Zr₄RhIn (space group No. 123) by GGA-PBEsol → mean density of states in a window of roughly ±0.2 eV centred on EF 0.776 states/eV per atom, isotropic shear modulus μ (Hill approximation) 42.48 GPa, aggregate Young's modulus Y (VRH) 114.1 GPa, elastic stiffness coefficient c11 178.5 GPa, elastic stiffness coefficient c12 91.64 GPa, elastic stiffness coefficient c13 106.8 GPa
ZrZnCu (space group No. 187), on the lattice of ZrAuCu by GGA-PBEsol → ab-plane electron-phonon resistivity at 300 K 107.3 μΩ·cm, electronic mean free path at T = 300 K 2.662 nm
WTi₃C₄ (space group No. 38) by r²SCAN → cell volume per atom 13.0 A^3/atom
MgSn₅ (space group No. 189), +2.25% uniaxial strain along [0001] by HSE (remark: doubtful: differences from other cells or methods may come from unequal k-meshes, smearings or other settings) → mean density of states in a window of roughly ±0.2 eV centred on EF 0.530 states/eV per atom
Fr₂TlScCl₆ (space group No. 225) by GGA-PBEsol → bulk modulus B0 22 GPa
Cd4Bi6O13 (space group Amm2), on the lattice of Ca4Bi6O13 by GGA-PBEsol (remark: without LO-TO splitting) → highest Γ-point phonon frequency 630 cm⁻¹
rhombohedral elemental antimony (space group No. 166), +3% biaxial strain in the (10-10) plane, other dimensions held by GGA-PBEsol → frequency of the lowest Γ-point optical mode (negative values denote imaginary frequencies) 92.65 cm⁻¹
CaLa₂Ir (space group No. 160) by optB88-vdW → frequency of the lowest Γ-point optical mode (negative values denote imaginary frequencies) 61.12 cm⁻¹